First-principles data

Formula & System & Theory & Remark & ⁷⁵As NQCC [MHz] \\
\hline
GaAs (gallium(III) arsenide) & (B_{Ga} + V_{Ga}) complex, charge -1, spin 1, about Cs symmetry, nucleus: As with 3 Ga at 2.44 to 2.46 Å, 3.78 Å from the atom with the most spin, mean of 2 alike & PBEsol on HSE06 geometries & rough, as it's sensitive to the k-mesh & 23.7 \\